According to r²SCAN+rVV10, cubic Ta-Co-Al compound TaCo2Al (No. 225) ((001) biaxial strain, ε = -0.75%) has a net magnetic moment of 0.50 μB per atom. Experiment gives unstrained TaCo2Al (L2_1, Fm-3m) a saturation moment per atom of 0.375 μB.
At the DFT-HSE06 level, tetragonal manganese silver gold sulfide MnAgAu2S4 (No. 121) shows a net magnetic moment of 0.25 μB per atom.
At the DFT-PBEsol level, Ba2MnZn2As2O2 (I4/mmm) shows a net magnetic moment of 0.51 μB per atom.
According to DFT-PBEsol, tetragonal Y4MnFeZn2C2 (No. 139) has a net magnetic moment of 0.05 μB per atom.
At the v2-sregTM level, Fe4Al3 (I4/mmm) (+1.5% uniaxial strain along [001]) shows a net magnetic moment of 1.25 μB per atom.
At the AM05 level, trigonal Ba3CaFeRuO9 (No. 156) shows a net magnetic moment of 0.35 μB per atom.
According to DFT (LDA), rhombohedral Mn5SSe3Te (No. 160) (remark: not the ground state) has a net magnetic moment of 2.48 μB per atom.
At the HISS level, rhombohedral lanthanum manganese iron oxide La2MnFeO6 (No. 148) shows a net magnetic moment of 0.70 μB per atom.